We ran HSE06 on Ag2Ba2CuF14Mg (C2/c) and found that its computed band gap is 0.68 eV.